Computed values

Within DFT-PBE, HfZr3S8 [P1] (-2.4% uniaxial deformation along [100]) is found to have a largest Zr–ligand distance in the first coordination shell of 2.706 Å and an average Poisson strain of 0.488 %.
GeSi3 [P2/m] (+1% uniaxial deformation along [100]) was studied in Tersoff (force field), where its E_strained − E_unstrained equals 1.053 meV/atom and its applied uniaxial stress (σ > 0 for tension) equals 1.635 GPa.